Computed values

Crystal & Space group & Theory & E_form [eV/atom] \\
\hline
La3InTe6 & Cmc21 & r²SCAN+rVV10 & -1.48 \\
SnSiSe4 & P-42c & r²SCAN+rVV10 & -0.44 \\